* amorphous indium-gallium oxide (1:1 In:Ga), O atom (neighbours Ga at 1.83 Å (which has 4 O), Ga at 1.87 Å (4 O), In at 2.09 Å (5 O)), sample 3, generated by quenching, no defect introduced: LAK ΔSCF on r2SCAN geometries (remark: not checked against measurements; a learned potential made the glass) core-level O 1s binding-energy shift (relative to its element's mean in the defect-free film) 0.42 eV
* amorphous In-Ga-Zn-O (In:Ga:Zn = 4:2:3), Zn atom (bonded to 4 O at 1.93 to 2.01 Å), sample 2, generated by quenching, no defect introduced: HSE06 on r2SCAN geometries (remark: such values missed their lab check; a learned potential made the glass) quadrupole coupling C_Q of ⁶⁷Zn -18.7 MHz
* monoclinic zirconia, Re incorporated on the Zr sublattice, spin-polarized, total moment 1 μB at charge state -2 and 0 μB at charge state -3: DFT-r2SCAN (remark: one charge is never the lowest (negative U); the spin is unsure; a lower electronic state was found; one vibration describes it poorly; the host also self-traps holes; such values missed their lab check) emission width at 0 K (hole capture at charge -3) 0.38 eV
* amorphous In-Ga oxide (In:Ga = 1:5), O atom (bonded to 2 In and 1 Ga; 2.74 Å from the defect) at an O vacancy holding one H (charge +1; as H on metal; the missing O was bonded to 3 Ga; nearest metals Ga at 1.8 Å, Ga at 1.8 Å, Ga at 2.2 Å, Ga at 3.5 Å and Ga at 3.9 Å): DFT-r2SCAN (remark: not checked against measurements; a learned potential made the glass; without the cell's charged background, about 0.2 eV higher per unit of positive charge; with the core hole its sign may differ) initial-state O 1s binding-energy shift (relative to its element's mean in the defect-free film) 0.23 eV, initial-state O 1s binding-energy shift (relative to the same atom without the defect) 0.36 eV